- MoCrCN (11-20) surface (#156), 7.0 Å slab: r²SCAN+rVV10 density of states within about 0.2 eV of the Fermi level 0.514 states/eV per atom
- Sn2GaIn6 (100) surface (#12), 18.6 Å slab: HSE06 hybrid DFT (remark: doubtful) density of states within about 0.2 eV of the Fermi level 0.416 states/eV per atom
- IrIn2 (Fm-3m), (110) surface, 8.9 Å film: r2SCAN meta-GGA (remark: doubtful) density of states within about 0.2 eV of the Fermi level 0.445 states/eV per atom
- Fe2CoPdNi2 (C2/m), (100) surface, 15.1 Å film: r2SCAN meta-GGA density of states within about 0.2 eV of the Fermi level 0.729 states/eV per atom, spin polarisation near the Fermi level -62.81 %, largest spin moment on one atom 3.251 μB
- ordered W0.5Mo0.5Pt2, (110) slab, thickness ≈ 8 Å, V substituted for the outermost Mo: HSE12s density of states within about 0.2 eV of the Fermi level 0.591 states/eV per atom
- PdLaSb2 (#129): HSEsol density of states within about 0.2 eV of the Fermi level 0.506 states/eV per atom
- InHf5 (10-10) surface (#189), 4.7 Å slab: DFT (PBEsol) density of states within about 0.2 eV of the Fermi level 1.831 states/eV per atom
- RuB2 (Pmmn), (100) surface, 4.3 Å film: r2SCAN meta-GGA density of states within about 0.2 eV of the Fermi level 0.362 states/eV per atom
- AlZnZr2, (100) slab, ~11 Å thick ({110} of the parent tetragonal lattice), outermost Al replaced by In: DFT (PBEsol) density of states within about 0.2 eV of the Fermi level 0.932 states/eV per atom
- MAX-phase AlHf2C (11-20) surface, 4.9 Å slab: HSE12 density of states within about 0.2 eV of the Fermi level 0.399 states/eV per atom
- Ti2ScSb (110) surface (#63), 7.8 Å slab: DFT (PBEsol) density of states within about 0.2 eV of the Fermi level 1.291 states/eV per atom
- Ga10PdSr2 (101) surface (#139), 12.9 Å slab: r2SCAN meta-GGA (remark: doubtful) density of states within about 0.2 eV of the Fermi level 0.304 states/eV per atom